| crystal | symmetry | case | method | remark | result |
|---|---|---|---|---|---|
| Al3NiTa2 (10-10) | P63/mmc | film 4.4 angstroms in thickness | PBEsol | - | density of states within about 0.2 eV of the Fermi level 0.913 states/eV per atom |
| Ag3Cu (11-20) | P-6m2 | film 5.6 angstroms in thickness | r2SCAN | - | density of states within about 0.2 eV of the Fermi level 0.362 states/eV per atom |
| EuIn4 (110) | C2/m | film 8.8 angstroms in thickness | HSE06 | - | density of states within about 0.2 eV of the Fermi level 0.379 states/eV per atom; spin polarisation near the Fermi level -2.70 %; largest spin moment on one atom 7.033 μB |
| TiZn3Zr2 | P4/mmm | - | HISS | - | density of states within about 0.2 eV of the Fermi level 0.237 states/eV per atom |
| ScTiCo2 | P4/mmm | (110) surface, 4.2 Å film | PBEsol+SOC | - | density of states within about 0.2 eV of the Fermi level 1.068 states/eV per atom; largest spin moment on one atom 0.002 μB |
| Ga3Ti2 (110) | P4/m | film 4.4 angstroms in thickness | r2SCAN+SOC | - | density of states within about 0.2 eV of the Fermi level 1.109 states/eV per atom |
| ZrRu2Si2 | I4/mmm | (100) surface, 8.1 Å film | r2SCAN | - | density of states within about 0.2 eV of the Fermi level 0.566 states/eV per atom |
| Cu9NiPt2 (0001) | P-3m1 | film 6.3 angstroms in thickness | LDA | - | density of states within about 0.2 eV of the Fermi level 0.468 states/eV per atom |
| Ti4CP2N | P-3m1 | - | HSE06 | - | density of states within about 0.2 eV of the Fermi level 0.337 states/eV per atom |
| IrSi2Ti2 (100) | P4/mbm | film 6.1 angstroms in thickness | PBEsol | - | density of states within about 0.2 eV of the Fermi level 0.697 states/eV per atom |
| AgAlSr2 (010) | P21/m | film 7.0 angstroms in thickness | HSE12s | - | density of states within about 0.2 eV of the Fermi level 0.575 states/eV per atom |
| HfTi2Te6 | P-31m | sheet, 1 layer | r2SCAN+SOC | doubtful | density of states within about 0.2 eV of the Fermi level 0.451 states/eV per atom |
| Cr2Mn3V4 | P-3m1 | - | r2SCAN | - | density of states within about 0.2 eV of the Fermi level 0.512 states/eV per atom |
| La3N3Pd2Si2 (100) | I4/mmm | film 3.9 angstroms in thickness | r2SCAN | - | density of states within about 0.2 eV of the Fermi level 0.390 states/eV per atom |
| In5Nb2 | - | (100) thin film, roughly 10 Å in thickness, outermost In sites occupied by Zn | PBEsol | - | density of states within about 0.2 eV of the Fermi level 0.818 states/eV per atom |
| Pt3Te2 | R32 | - | HSE06 | - | density of states within about 0.2 eV of the Fermi level 0.258 states/eV per atom |